Simulation summary

At the r2SCAN+rVV10 level, the reaction Hf(OtBu)4 → Hf(OtBu)3* + OtBu* (Hf(OtBu)4 = tetrakis(tert-butoxo)hafnium) at a full inhibitor layer of bis(dimethylamino)dimethylsilane (bound by SiMe2(NMe2)2 → SiC6H17N2* + ½ H2; 1.9 per nm²), less one molecule per cell, on pristine Ru(0001) (1.57 nm² cell) shows a Bader atomic charge of the Ru atom taking part in the reaction, at the transition state of 0.17 e, a Bader atomic charge of the Hf atom taking part in the reaction, at the transition state of 2.58 e and a Bader atomic charge of the O atom taking part in the reaction, at the transition state of -1.16 e.